Calculated properties

With hybrid DFT (HSE06), we obtain for ordered Mg0.5Zn0.5O (R-3m) (remark: doubtful: it includes the strain energy of another functional's geometry) an energy difference ΔE with respect to the P4/mmm phase of 0.71 meV atom⁻¹.
Calculations on ordered K2Se0.5Te0.5 (R-3m) with PET-OMat-S (machine-learned potential) yield a V/N of 42.6 Å3/atom.
With hybrid DFT (HSE06), we obtain for SrIn2SnO6 (R3) (on the lattice of CaIn2SnO6) a computed smallest direct gap of 3.385 eV.
With HISS, we obtain for VRu2Zn (Fm-3m) (at 10 GPa) a DOS within ~0.2 eV of E_F of 0.569 states/eV per atom and a ⟨v_F⟩ of 4.780 10⁵ m/s.
Calculations on AgIn3As2Se2 (P-4m2) with PET-OMAD-S (machine-learned potential) yield a formation enthalpy of -0.28 eV per atom.
With DFT (LDA), we obtain for TaWNiCu (Pmmm) a DOS within ~0.2 eV of E_F of 0.770 states/eV per atom and a ⟨v_F⟩ of 3.866 10⁵ m/s.
Calculations on LiMgCuSn (F-43m) with HISS yield a lowest zone-center optical phonon frequency (negative if imaginary) of 129.7 cm^-1.
With DFT-PBEsol, we obtain for Fe5Si (C2/m) a V/N of 10.7 Å3/atom.